DFT results

[r²SCAN+SOC] trigonal BaY2S3 (P-3m1), tantalum dopant on an yttrium site, 1 of 8 replaced (remark: doubtful: it includes the strain energy of another functional's geometry): substitution energy = 4.41 eV